First-principles data

| compound | system | functional | remark | oxygen-17 quadrupolar coupling C_Q [MHz] |
|---|---|---|---|---|
| InGaZnO₄ (amorphous) | O atom (bonded to 1 In, 1 Ga and 1 Zn; 3.01 Å from the defect) at interstitial H (charge -1; as H on metal; nearest metals Ga at 1.7 Å, Zn at 1.7 Å, Ga at 3.0 Å, In at 3.3 Å and Ga at 3.4 Å) | HSE06 on r2SCAN geometries | such values missed their lab check; a learned potential made the glass; the structure isn't a minimum in HSE06; usually not the lowest form at this charge | 5.17 |